ordered Hf₀.₇₅Zr₀.₂₅S₁.₅Se₀.₅ (space group Cm) / PBE0@PBE / calculated smallest valence-to-conduction band gap at the same k-point 1.998 eV